DFT results

The band of the Si-O stretch of OH bonded to Hf and Si (one mode per cell) at the reacting site after the step Hf-O-H* + AlMe3 → Hf-O-AlMe2* + CH4 (earlier: HfCl4 binds at O-H and loses Cl as HCl, then H2O replaces the grafted group's Cl with OH, releasing HCl (three times)) on Q³ α-cristobalite SiO2(101) surface (4.9 SiOH nm⁻²) (1.6 nm² surface cell) was studied in rev-vdW-DF2 (remark: not checked against measurements; the product may have lower forms), where its integrated IR absorption intensity per cell, polarised along the surface normal equals 14 km/mol. The band of the C-C stretch of CH3 bonded to C (mixed with the rock of CH3 bonded to C; one mode per cell) at the reacting site after the step Ge-H* + Hf(NEtMe)4 → Ge-NEtMe* + HfH(NEtMe)3 on 2×1-reconstructed (100) face of germanium with one hydrogen atom chemisorbed on every dimer atom (1.3 nm² surface cell) was studied in r2SCAN+rVV10 (remark: not checked against measurements; the product may have lower forms), where its integrated IR absorption intensity per cell, polarised along the surface normal equals 0.2 km/mol.